Computed values

Task: estimate the r2SCAN+rVV10 result for a neutral Sb atom on Si's site in clean Si(001)-(2×1) surface with Sb as the topmost atomic layer (2.36 nm² surface cell).
Answer: mean distance from Sb in the second atomic layer to its bonded host neighbours 2.73 Å, mean length of the Sb atom's bonds to the host (in the third atomic layer (between the dimer rows)) 2.59 Å, mean length of the Sb atom's bonds to the host (in the fourth atomic layer (between the dimer rows)) 2.58 Å, mean length of the Sb atom's bonds to the host (in the fourth atomic layer (under a dimer row)) 2.54 Å, average bond length between a Sb atom in the sixth atomic layer and its host neighbors 2.56 Å and mean length of the Sb atom's bonds to the host (in the ninth atomic layer) 2.56 Å

Task: estimate the r2SCAN+rVV10 result for a neutral Sb atom on Si's site in clean Si(001)-2×1, with its top layer of Ge (2.36 nm² cell).
Answer: mean distance from Sb in the second atomic layer to its bonded host neighbours 2.62 Å, mean length of the Sb atom's bonds to the host (in the third atomic layer (between the dimer rows)) 2.58 Å, mean length of the Sb atom's bonds to the host (in the third atomic layer (under a dimer row)) 2.80 Å, mean length of the Sb atom's bonds to the host (in the fourth atomic layer (between the dimer rows)) 2.58 Å, mean length of the Sb atom's bonds to the host (in the fourth atomic layer (under a dimer row)) 2.55 Å and average bond length between a Sb atom in the sixth atomic layer and its host neighbors 2.56 Å